Simulation summary

According to r²SCAN+rVV10, tetragonal (P42/nmc) Hf0.5Zr0.5O2 with Ho on 12.5% of the cation sites and compensating vacancies on 3.12% of the O sites (stress-free, one quasi-random Hf14Zr14Ho4O62 cell) has an effective coordination number of O of 3.5 and a mean bond length of O of 2.165 Å.